Calculated properties

cleavage of Si((CH2)3NH2)(OH)2-OSiH3 at its Si-O bond by H3PO4 in water, as a cluster model for a low-k film or a silane monolayer, plus 3 explicit H2O, etchant conc. 1 M, proceeding associatively
functional: ωB97M-V/C-PCM//B3LYP-D4
remark: this method missed its lab check
Gibbs energy of the reactant complex relative to the separated reactants (25 °C): -22.8 kJ/mol
Gibbs energy of the intermediate relative to the separated reactants (adduct, 25 °C): 5.7 kJ/mol
Gibbs energy of the second transition state relative to the separated reactants (Si-O breaks and H transfer, 25 °C): 29.1 kJ/mol
Gibbs energy of the product complex relative to the separated reactants (25 °C): -23.2 kJ/mol

the aqueous oxidation of the Ge-Ge bond of Ge(GeH3)(OH)2-GeH3 (a cluster model of germanium) by H2SO5, 3 further explicit waters, etchant at 1 mol/L, its parts already together, multistep oxidation
functional: PBE0-D3(BJ)/SMD//B3LYP-D4
remark: this method missed its lab check
Gibbs energy of the reactant complex relative to the separated reactants (25 °C): -5.1 kJ/mol
Gibbs energy of the intermediate relative to the separated reactants (adduct, 25 °C): 22.0 kJ/mol
Gibbs energy of the second transition state relative to the separated reactants (2 Ge-O bonds form, Ge-Ge breaks, O-O breaks and 2 H transfers, 25 °C): 83.3 kJ/mol
Gibbs energy of the product complex relative to the separated reactants (25 °C): -382.3 kJ/mol

Si–N bond cleavage in water of the SiON model cluster Si(OSiH3)(NH2)2–NHSiH3 by HF2⁻ accompanied by NH4⁺, microsolvated by 3 additional H2O, c(preassociated etchant) = 1 mol/L, associative path
functional: LC-ωPBE-D3(BJ)/SMD//B3LYP-D4
remark: this method missed its lab check
Gibbs energy of the reactant complex relative to the separated reactants (25 °C): 19.9 kJ/mol
Gibbs energy of the first transition state relative to the separated reactants (Si-F forms, 25 °C): 22.2 kJ/mol
Gibbs energy of the first intermediate relative to the separated reactants (adduct, 25 °C): -35.4 kJ/mol
Gibbs energy of the second transition state relative to the separated reactants (2 H transfers, 25 °C): -5.0 kJ/mol
Gibbs energy of the second intermediate relative to the separated reactants (adduct, 25 °C): -30.2 kJ/mol
Gibbs energy of the third transition state relative to the separated reactants (Si-F forms, 25 °C): -5.8 kJ/mol

aqueous etch step in which F⁻ breaks the Ge-O bond of GeH3-OH, plus 3 explicit H2O, etchant conc. 1 M, proceeding associatively
functional: r2SCAN-D4/SMD//B3LYP-D4
remark: this method missed its lab check
Gibbs energy of the reactant complex relative to the separated reactants (25 °C): 20.3 kJ/mol
Gibbs energy of the product complex relative to the separated reactants (25 °C): 81.1 kJ/mol

cleavage of the Si–Si bond in the Si cluster model Si(SiH3)F2-SiH3 by aqueous F⁻, plus 2 explicit H2O, etchant conc. 1 M, proceeding associatively
functional: ωB97M-V/SMD//B3LYP-D4
remark: this method missed its lab check
Gibbs energy of the reactant complex relative to the separated reactants (25 °C): 18.4 kJ/mol
Gibbs energy of the first transition state relative to the separated reactants (Si-F forms, 25 °C): 21.7 kJ/mol
Gibbs energy of the first intermediate relative to the separated reactants (adduct, 25 °C): -28.9 kJ/mol
Gibbs energy of the second transition state relative to the separated reactants (Si-O forms and Si-Si breaks, 25 °C): 29.1 kJ/mol
Gibbs energy of the second intermediate relative to the separated reactants (with the bond broken and a new group on the center, 25 °C): 24.7 kJ/mol
Gibbs energy of the third transition state relative to the separated reactants (2 H transfers, 25 °C): 25.1 kJ/mol

HF-mediated Si–N bond cleavage in the SiF3-N(SiH3)2 cluster model of SiN_x in water, without additional explicit water molecules, etchant 1 mol L⁻¹, associative route
functional: DLPNO-CCSD(T)/CBS//B3LYP-D4 plus ωB97M-V/SMD solvation
remark: this method missed its lab check
Gibbs energy of the reactant complex relative to the separated reactants (25 °C): 24.2 kJ/mol
Gibbs energy of the first transition state relative to the separated reactants (Si-F forms and H transfer, 25 °C): 107.8 kJ/mol
Gibbs energy of the intermediate relative to the separated reactants (adduct, 25 °C): -16.8 kJ/mol
Gibbs energy of the second transition state relative to the separated reactants (Si-N breaks, 25 °C): -12.9 kJ/mol
Gibbs energy of the product complex relative to the separated reactants (25 °C): -18.3 kJ/mol

Sc-N bond breaking by OH⁻(aq) in ScN modeled as a Sc(OH)F(H2O)-NHSc(OH)2(H2O) cluster, 1 M etchant, +3 explicit H2O, hydrolytic cleavage
functional: ωB97M-V/SMD//B3LYP-D4
remark: this method missed its lab check; includes the metal's uptake of water; the metal may hold too few waters; forms with a further bridge, which can be much lower, were left out
Gibbs energy of the reactant complex relative to the separated reactants (25 °C): -97.6 kJ/mol
Gibbs energy of the transition state relative to the separated reactants (Sc-N breaks and H transfer, 25 °C): -54.2 kJ/mol
Gibbs energy of the product complex relative to the separated reactants (25 °C): -154.1 kJ/mol

In-O bond breaking in In(OH)2(H2O)-OZn(OH)(H2O)2 by aqueous H3PO4, as a cluster model of an oxide of In, Ga, Zn or Sn (IGZO, ITO and the like), microsolvated by 3 extra waters, 1 mol/L etchant, metal binds the entering ligand first
functional: LC-ωPBE-D3(BJ)/SMD//B3LYP-D4
remark: this method missed its lab check; includes the metal's uptake of water; the metal may hold too few waters; forms with a further bridge, which can be much lower, were left out
Gibbs energy of the reactant complex relative to the separated reactants (25 °C): -64.4 kJ/mol
Gibbs energy of the first transition state relative to the separated reactants (In-O forms, 25 °C): -44.9 kJ/mol
Gibbs energy of the intermediate relative to the separated reactants (with the bond whole and a new group other than water on the metal, 25 °C): -82.1 kJ/mol
Gibbs energy of the second transition state relative to the separated reactants (In-O breaks and H transfer, 25 °C): -50.5 kJ/mol
Gibbs energy of the product complex relative to the separated reactants (25 °C): -64.9 kJ/mol

Si-N bond-breaking reaction in wet etching of silicon nitride by aqueous F⁻ (cluster model SiF3-NHSiH3), plus 6 explicit H2O, etchant conc. 1 M, proceeding associatively
functional: LC-ωPBE-D3(BJ)/SMD//B3LYP-D4
remark: this method missed its lab check
Gibbs energy of the reactant complex relative to the separated reactants (25 °C): 10.4 kJ/mol
Gibbs energy of the first transition state relative to the separated reactants (Si-F forms, 25 °C): 21.3 kJ/mol
Gibbs energy of the first intermediate relative to the separated reactants (adduct, 25 °C): -30.4 kJ/mol
Gibbs energy of the second transition state relative to the separated reactants (Si-O forms, 25 °C): -1.8 kJ/mol
Gibbs energy of the second intermediate relative to the separated reactants (adduct, 25 °C): -9.4 kJ/mol
Gibbs energy of the third transition state relative to the separated reactants (H transfer, 25 °C): -3.1 kJ/mol

reaction of NH2O⁻ with GeH2(GeH3)-H (a germanium cluster model) in water that breaks the Ge–H bond, plus 3 explicit H2O, etchant conc. 1 M, proceeding associatively
functional: r2SCAN-D4/SMD//B3LYP-D4
remark: this method missed its lab check
Gibbs energy of the reactant complex relative to the separated reactants (25 °C): 25.9 kJ/mol
Gibbs energy of the first transition state relative to the separated reactants (Ge-O forms and H transfer, 25 °C): 84.9 kJ/mol
Gibbs energy of the first intermediate relative to the separated reactants (adduct, 25 °C): 79.1 kJ/mol
Gibbs energy of the second intermediate relative to the separated reactants (with the bond broken and a new group on the center, 25 °C): 110.6 kJ/mol
Gibbs energy of the third transition state relative to the separated reactants (H transfer, 25 °C): 113.1 kJ/mol
Gibbs energy of the product complex relative to the separated reactants (25 °C): 21.4 kJ/mol

oxidation of edge-site SiH-H at its Si-H bond on a Si₁₀ cage cluster capped with H (a model of the silicon (100) surface) by H2O2 in the presence of NH3 in water, multi-step oxidation pathway, 3 extra explicit waters, 1 mol L⁻¹ pre-associated etchant
functional: LC-ωPBE-D3(BJ)/SMD//B3LYP-D4
remark: this method missed its lab check
Gibbs energy of the reactant complex relative to the separated reactants (25 °C): 27.6 kJ/mol
Gibbs energy of the first transition state relative to the separated reactants (Si-O forms, 25 °C): 66.1 kJ/mol
Gibbs energy of the intermediate relative to the separated reactants (adduct, 25 °C): 59.9 kJ/mol
Gibbs energy of the second transition state relative to the separated reactants (H-O forms, Si-H breaks, O-O breaks and H transfer, 25 °C): 131.4 kJ/mol
Gibbs energy of the product complex relative to the separated reactants (25 °C): -391.6 kJ/mol

the aqueous oxidation of the Ge-Ge bond of Ge(GeH3)3-GeH3 (a cluster model of germanium) by peracetic acid with HF, 3 further explicit waters, etchant at 1 mol/L, its parts already together, one-step oxidation
functional: r2SCAN-D4/SMD//B3LYP-D4
remark: this method missed its lab check
Gibbs energy of the reactant complex relative to the separated reactants (25 °C): 20.6 kJ/mol
Gibbs energy of the transition state relative to the separated reactants (2 Ge-O bonds form, Ge-Ge breaks and O-O breaks, 25 °C): 98.8 kJ/mol
Gibbs energy of the product complex relative to the separated reactants (25 °C): -315.5 kJ/mol

aqueous oxidation of the Si-Si bond of SiH(OSiH3)2-SiH3 (a cluster model of silicon's native oxide) by peracetic acid with HF, multi-step oxidation pathway, 3 extra explicit waters, 1 mol L⁻¹ pre-associated etchant
functional: ωB97M-V/C-PCM//B3LYP-D4
remark: this method missed its lab check
Gibbs energy of the reactant complex relative to the separated reactants (25 °C): 37.7 kJ/mol
Gibbs energy of the first transition state relative to the separated reactants (Si-O forms and 3 H transfers, 25 °C): 83.2 kJ/mol
Gibbs energy of the intermediate relative to the separated reactants (adduct, 25 °C): 73.7 kJ/mol
Gibbs energy of the second transition state relative to the separated reactants (Si-O forms, Si-Si breaks, O-O breaks and H transfer, 25 °C): 101.7 kJ/mol
Gibbs energy of the product complex relative to the separated reactants (25 °C): -528.4 kJ/mol

silicon nitride wet-etch step in which aqueous F⁻ with NH4⁺ breaks the Si-N bond of the model cluster Si(NHSiH3)(NH2)2-NHSiH3, microsolvated by 3 additional H2O, c(preassociated etchant) = 1 mol/L, associative path
functional: LC-ωPBE-D3(BJ)/SMD//B3LYP-D4
remark: this method missed its lab check
Gibbs energy of the reactant complex relative to the separated reactants (25 °C): 19.3 kJ/mol
Gibbs energy of the first transition state relative to the separated reactants (Si-F forms, 25 °C): 48.7 kJ/mol
Gibbs energy of the first intermediate relative to the separated reactants (adduct, 25 °C): 41.8 kJ/mol
Gibbs energy of the second transition state relative to the separated reactants (H transfer, 25 °C): 42.1 kJ/mol
Gibbs energy of the second intermediate relative to the separated reactants (adduct, 25 °C): 25.9 kJ/mol
Gibbs energy of the third transition state relative to the separated reactants (Si-N breaks, 25 °C): 40.8 kJ/mol

the aqueous cleavage of the Si-Si bond of SiH2(OH)-SiH3 (a cluster model of silicon) by NH2O⁻, 3 further explicit waters, etchant at 1 mol/L, associative path
functional: LC-ωPBE-D3(BJ)/SMD//B3LYP-D4
remark: this method missed its lab check
Gibbs energy of the reactant complex relative to the separated reactants (25 °C): -13.6 kJ/mol
Gibbs energy of the first transition state relative to the separated reactants (Si-O forms, 25 °C): 14.5 kJ/mol
Gibbs energy of the first intermediate relative to the separated reactants (adduct, 25 °C): -9.1 kJ/mol
Gibbs energy of the second transition state relative to the separated reactants (Si-Si breaks, 25 °C): 30.8 kJ/mol
Gibbs energy of the second intermediate relative to the separated reactants (with the bond broken and a new group on the center, 25 °C): 9.3 kJ/mol
Gibbs energy of the third transition state relative to the separated reactants (H transfer, 25 °C): 11.6 kJ/mol

aqueous cleavage of the Si-O bond of Si(OH)3-OAs(OH)2 (a cluster model of arsenic-doped oxide) by HF with HCl, microsolvated by 3 additional H2O, c(preassociated etchant) = 1 mol/L, associative path
functional: ωB97M-V/SMD//B3LYP-D4
remark: this method missed its lab check
Gibbs energy of the reactant complex relative to the separated reactants (25 °C): 9.2 kJ/mol
Gibbs energy of the first transition state relative to the separated reactants (Si-F forms and H transfer, 25 °C): 42.8 kJ/mol
Gibbs energy of the first intermediate relative to the separated reactants (adduct, 25 °C): 13.0 kJ/mol
Gibbs energy of the second intermediate relative to the separated reactants (adduct, 25 °C): 29.2 kJ/mol
Gibbs energy of the third intermediate relative to the separated reactants (adduct, 25 °C): 10.8 kJ/mol
Gibbs energy of the fourth transition state relative to the separated reactants (Si-O breaks, 25 °C): 23.0 kJ/mol

Si-H cleavage, SiH(GeH3)2-H cluster for SiGe, water assisted by NH3, aqueous, plus 3 explicit H2O, etchant conc. 1 M, proceeding associatively
functional: ωB97M-V/SMD//B3LYP-D4
remark: this method missed its lab check
Gibbs energy of the reactant complex relative to the separated reactants (25 °C): 28.9 kJ/mol
Gibbs energy of the first transition state relative to the separated reactants (Si-O forms and H transfer, 25 °C): 80.7 kJ/mol
Gibbs energy of the first intermediate relative to the separated reactants (adduct, 25 °C): 63.5 kJ/mol
Gibbs energy of the second intermediate relative to the separated reactants (with the bond broken and a new group on the center, 25 °C): 102.7 kJ/mol
Gibbs energy of the product complex relative to the separated reactants (25 °C): -27.8 kJ/mol

H3PO4-mediated Si–N bond cleavage in the Si(NH2)2(OH)-NHSiH3 cluster model of SiN_x in water, without additional explicit water molecules, etchant 1 mol L⁻¹, associative route
functional: ωB97M-V/SMD//B3LYP-D4
remark: this method missed its lab check
Gibbs energy of the reactant complex relative to the separated reactants (25 °C): -23.3 kJ/mol
Gibbs energy of the first transition state relative to the separated reactants (Si-O forms and H transfer, 25 °C): -6.1 kJ/mol
Gibbs energy of the first intermediate relative to the separated reactants (adduct, 25 °C): -73.7 kJ/mol
Gibbs energy of the second intermediate relative to the separated reactants (adduct, 25 °C): -45.2 kJ/mol
Gibbs energy of the third transition state relative to the separated reactants (H transfer, 25 °C): -33.2 kJ/mol
Gibbs energy of the third intermediate relative to the separated reactants (adduct, 25 °C): -55.6 kJ/mol

the aqueous oxidation of the Si-Ge bond of SiH(OH)2-GeH3 (a cluster model of SiGe) by H2SO5, 3 further explicit waters, etchant at 1 mol/L, its parts already together, multistep oxidation
functional: r2SCAN-D4/SMD//B3LYP-D4
remark: this method missed its lab check
Gibbs energy of the reactant complex relative to the separated reactants (25 °C): 10.7 kJ/mol
Gibbs energy of the first transition state relative to the separated reactants (Si-O forms and 2 H transfers, 25 °C): 47.8 kJ/mol
Gibbs energy of the first intermediate relative to the separated reactants (adduct, 25 °C): 37.9 kJ/mol
Gibbs energy of the second intermediate relative to the separated reactants (adduct, 25 °C): 34.4 kJ/mol
Gibbs energy of the third transition state relative to the separated reactants (Ge-O forms, Si-Ge breaks, O-O breaks and H transfer, 25 °C): 33.5 kJ/mol
Gibbs energy of the product complex relative to the separated reactants (25 °C): -461.9 kJ/mol

the aqueous cleavage of the Ge-O bond of Ge(OH)3-OSiH3 (a cluster model of SiGe's oxide) by OH⁻, no further explicit waters, etchant at 1 mol/L, associative path
functional: ωB97M-V/C-PCM//B3LYP-D4
remark: this method missed its lab check; with so few waters the separated reactants lie too high, so the etchant seems too reactive
Gibbs energy of the reactant complex relative to the separated reactants (25 °C): -75.1 kJ/mol
Gibbs energy of the first transition state relative to the separated reactants (Ge-O forms and H transfer, 25 °C): -42.3 kJ/mol
Gibbs energy of the intermediate relative to the separated reactants (adduct, 25 °C): -107.6 kJ/mol
Gibbs energy of the second transition state relative to the separated reactants (Ge-O breaks, 25 °C): -72.5 kJ/mol
Gibbs energy of the product complex relative to the separated reactants (25 °C): -78.8 kJ/mol

the aqueous oxidation of the Si-P bond of SiH2(OH)-PH2 (a cluster model of phosphorus-doped silicon) by ClO⁻, 3 further explicit waters, etchant at 1 mol/L, multistep oxidation
functional: ωB97M-V/SMD//B3LYP-D4
remark: this method missed its lab check
Gibbs energy of the reactant complex relative to the separated reactants (25 °C): 15.8 kJ/mol
Gibbs energy of the first transition state relative to the separated reactants (Si-O forms, 25 °C): 33.8 kJ/mol
Gibbs energy of the intermediate relative to the separated reactants (adduct, 25 °C): 23.8 kJ/mol
Gibbs energy of the second transition state relative to the separated reactants (P-O forms, Si-P breaks and O-Cl breaks, 25 °C): 47.9 kJ/mol
Gibbs energy of the product complex relative to the separated reactants (25 °C): -377.8 kJ/mol

aqueous oxidation of the Ge-H bond of GeH3-H by peracetic acid with HF, microsolvated by 3 additional waters, 1 M etchant with its components preassociated, oxidation in a single step
functional: r2SCAN-D4/SMD//B3LYP-D4
remark: this method missed its lab check
Gibbs energy of the reactant complex relative to the separated reactants (25 °C): 22.6 kJ/mol
Gibbs energy of the transition state relative to the separated reactants (Ge-O forms, H-O forms, Ge-H breaks, O-O breaks and H transfer, 25 °C): 70.3 kJ/mol
Gibbs energy of the product complex relative to the separated reactants (25 °C): -347.5 kJ/mol

aqueous cleavage of the Ti-N bond of Ti(OH)3-NHTi(OH)3 (a cluster model of the oxidised surface of a nitride of Ti) by HF2⁻ with NH4⁺, 3 extra explicit H2O, [preassociated etchant] = 1 M, via initial coordination of the entering group to the metal
functional: r2SCAN-D4/SMD//B3LYP-D4
remark: this method missed its lab check; includes the metal's uptake of water; the metal may hold too few waters; forms with a further bridge, which can be much lower, were left out
Gibbs energy of the reactant complex relative to the separated reactants (25 °C): -30.7 kJ/mol
Gibbs energy of the first transition state relative to the separated reactants (Ti-F forms, 25 °C): -19.5 kJ/mol
Gibbs energy of the first intermediate relative to the separated reactants (with the bond whole and a new group other than water on the metal, 25 °C): -70.1 kJ/mol
Gibbs energy of the second transition state relative to the separated reactants (Ti-F forms, 25 °C): -46.9 kJ/mol
Gibbs energy of the second intermediate relative to the separated reactants (with the bond whole and a new group other than water on the metal, 25 °C): -86.7 kJ/mol
Gibbs energy of the product complex relative to the separated reactants (25 °C): -148.6 kJ/mol

Si–Ge bond oxidation reaction between SiH3-GeH3 (cluster representation of SiGe) and the aqueous H2O2/HCl system, microsolvated by 3 additional waters, 1 M etchant with its components preassociated, oxidation in a single step
functional: LC-ωPBE-D3(BJ)/SMD//B3LYP-D4
remark: this method missed its lab check
Gibbs energy of the reactant complex relative to the separated reactants (25 °C): 29.2 kJ/mol
Gibbs energy of the transition state relative to the separated reactants (Si-O forms, Ge-O forms, Si-Ge breaks, O-O breaks and 2 H transfers, 25 °C): 147.6 kJ/mol
Gibbs energy of the product complex relative to the separated reactants (25 °C): -408.4 kJ/mol